## cubic C in No. 227, boron interstitial, q = +1, point group Cs, approximately C_2v
r²SCAN results
remark: the structure may be metastable in r2SCAN
length of the shortest B–C bond at the defect center: 1.319 Å
total spin magnetic moment: 0 Bohr magnetons

## diamond cubic Si in Fd-3m, B on Si's site next to interstitial C, charge +1, C3v symmetry
r²SCAN results
remark: the structure may be metastable in r2SCAN
defect bond length d_B-C from a single-k-point calculation in the 64-site supercell: 1.421 Å
total spin magnetic moment: 0 Bohr magnetons